DFT results

When Ga and Zr on each other's sites in D023-ZrGa3 (I4/mmm) (charge: 0) is calculated with r2SCAN, the energy required to interchange two atoms on nearby lattice sites is 2.39 eV.

When tetragonal PtS(100) (outermost layer half a layer of PtS2, subsurface Pt) is calculated with r2SCAN, the vertical relaxation of surface platinum (negative towards the centre of the slab) is -0.29 Å and the vertical relaxation of surface sulfur (negative towards the centre of the slab) is -0.13 Å.

When a strontium antisite on the rhodium site in Sr2RhSbO6 (P21/c) is calculated with r2SCAN with HSE06 band edges (remark: further charges may be stable), the acceptor level (0/−) above Ev is 0.36 eV and the acceptor level (0/−) below Ec is 1.67 eV.

When Sr2AlGeP(100) (P21/m) (outermost layer SrP, subsurface Sr) is calculated with r2SCAN+rVV10, the vertical relaxation of surface strontium (negative towards the centre of the slab) is -0.19 Å and the vertical relaxation of surface phosphorus (negative towards the centre of the slab) is 0.17 Å.